Computed values

## Zn4HgSSe4 (No. 22)
Stillinger-Weber (force field) results
V/N: 23.2 Å³/atom

## Ti5WGe2Si2 (Cmmm), (010) surface, 8.7 Å film
HISS results
N(E) within ~0.2 eV of EF: 0.425 states/eV per atom